Computed values

formula	case	theory	qTS(Y) of the reacting atom (Bader) [e]	qTS(O) of the reacting atom (Bader) [e]	qTS(Nb) of the reacting atom (Bader) [e]	qTS(Cl) of the reacting atom (Bader) [e]
adsorbate-free Y₂O₃(111) (bixbyite)	ligand transfer O* + NbCl5 → O-NbCl4* + Cl*, which hands Cl to a top Y atom (originally bonded to 5 O), 1.94 nm² supercell	r2SCAN+rVV10	2.22	-1.13	2.48	-0.77